Simulation summary

DFT (r2SCAN) predicts that the nonpolar orthorhombic Pbcn polymorph of HfO2 in which Al occupies 12.5% and Si occupies 6.25% of the metal sites while vacancies on 3.12% of the O sites maintain electroneutrality (cell and ions relaxed to zero stress, single Hf26Al4Si2O62 SQS cell) (remark: not checked against measurements) has an energy relative to the polar orthorhombic Pca2_1 phase of -47.8 meV per formula unit.

DFT (PBEsol) gives antipolar orthorhombic (Pbca) ZrO2 with Y on 9.38% of the cation sites and V on 9.38% of the cation sites (stress-free, one quasi-random Zr26Y3V3O64 cell) (remark: not checked against measurements; the polar phase is strongly distorted) an energy relative to the polar orthorhombic Pca2_1 phase of 21.6 meV per formula unit.

DFT (PBEsol) gives non-polar orthorhombic (Pbcn) HfO2 with C on 1.56% of the anion sites and compensating vacancies on 1.56% of the O sites (stress-free, Hf32CO62 cell) (remark: not checked against measurements) an energy relative to the polar orthorhombic Pca2_1 phase of 83.6 meV per formula unit.

DFT (LDA) gives strontium and molybdenum co-doped ZrO2, antipolar orthorhombic phase (Pbca), at 3.12% and 3.12% of cation sites, respectively (cell and ions relaxed to zero stress, single Zr30SrMoO64 SQS cell) (remark: not checked against measurements) an energy relative to the polar orthorhombic Pca2_1 phase of -15.9 meV per formula unit.